Simulation summary

Task: estimate the result of a mean-field microkinetic model on r2SCAN+rVV10//rev-vdW-DF2 (worse than guessing on published processes) for thermal ALD, Cu(hfac)2 → Al(CH<sub>3</sub>)<sub>3</sub>, Cu on Cu(111) (doses: 10 Pa for 2 s then 100 Pa for 10 s, with 5 s purges, hfac: hexafluoroacetylacetonate) (remark: this model missed its lab check; the precursor already loosens a ligand as it lands; the model has no sink for the precursor's carbon, so any that stays limits growth; self-limited growth, with solid C favoured).
Answer: net growth per cycle of copper at a deposition temperature of 200 °C 2.0 atoms/nm²